| Compound | Case | Theory | Mean Ti–O(hydroxo) distance [Å] | Average Ti–O distance to the coordinated water molecules [Å] | Mean number of H-bonds donated by the solute to the outer waters | Average number of hydrogen bonds accepted from outer-sphere water molecules |
|---|---|---|---|---|---|---|
| aqueous-phase [Ti(OH)$_{2}$(H$_{2}$O)$_{4}$]+ | octahedral, one unpaired electron | B3LYP-D4/C-PCM with 12 explicit outer waters | 1.951 | 2.177 | 9.3 | 4.3 |